Computed values

Task: estimate the PET-OMat-S (machine-learned potential) result for a SrMnSb2(100) slab [P4/nmm] (6.5 Å slab) (remark: not the ground state).
Answer: surface energy 0.6 J/m2

Q: What does r2SCAN give for RuCoCu2 [P4/mmm] (remark: doubtful; without LO-TO splitting)?
A: The highest zone-center phonon frequency is 262 cm-1.

Q: What does r2SCAN give for Pb substituting for In in YSc2InN4 [Imma] (1 in 4)?
A: The lattice constant a is 6.604 Å, the lattice constant b is 6.626 Å, the lattice constant c is 9.352 Å, the mean distance from the doped site to its 6 nearest neighbours is 2.466 Å and the change in volume per atom is 1.669 %.

Q: What does PBEsol give for SnGeTe3 [Ima2]?
A: The density of states within about 0.4 eV of the Fermi level is 0.373 states/eV per atom.